At the DFT-HSE06 level, V_Ca-mediated Ti_Ca diffusion in CaF2 [Fm-3m] (path: the lowest for long-range travel, charge 0) (remark: a rival form or path lies close; not checked against measurements) shows a volume of migration, defined as +∂Em/∂p of 8.2 Å^3, a strain derivative of the migration barrier for biaxial strain in the (001) plane (tensile positive), minimum over orientations of -98 meV/%, a rate of change of the diffusion barrier with equibiaxial tensile strain in the (001) plane, highest value over orientations of -3 meV/%, a (∂Em/∂ε)_min over orientations, uniaxial stress along [110], tension positive of -85 meV/% and a (∂Em/∂ε)_max over orientations, uniaxial stress along [110], tension positive of 83 meV/%. According to DFT-PBEsol, Fe_i diffusion in rhombohedral LaAlO3 [R-3c] (path: the lowest for long-range travel along one line, charge +3) (remark: rough, as the host's stress is far from linear; a rival form or path lies close; not checked against measurements) has a volume of migration, defined as +∂Em/∂p of 4.5 Å^3. According to DFT-HSE06, Ag_i diffusion in cubic ZnS (path: the lowest for long-range travel, charge +1) (remark: a rival form or path lies close; an unconfirmed saddle; not checked against measurements) has a volume of migration, defined as +∂Em/∂p of 4.6 Å^3, a ∂Em/∂ε_biax in the (001) plane, tensile strain positive of -18 meV/%, a (∂Em/∂ε)_min over orientations, uniaxial stress along [110], tension positive of -23 meV/% and a (∂Em/∂ε)_max over orientations, uniaxial stress along [110], tension positive of 5 meV/%. At the DFT-r2SCAN level, H_i diffusion in cubic Sc2O3 [Ia-3] (path: the lowest for long-range travel, charge -1) (remark: a rival form or path lies close; not checked against measurements) shows a volume of migration, defined as +∂Em/∂p of 1.4 Å^3, a strain derivative of the migration barrier for biaxial strain in the (001) plane (tensile positive), minimum over orientations of -48 meV/%, a rate of change of the diffusion barrier with equibiaxial tensile strain in the (001) plane, highest value over orientations of 37 meV/%, a (∂Em/∂ε)_min over orientations, uniaxial stress along [110], tension positive of -64 meV/% and a (∂Em/∂ε)_max over orientations, uniaxial stress along [110], tension positive of 40 meV/%.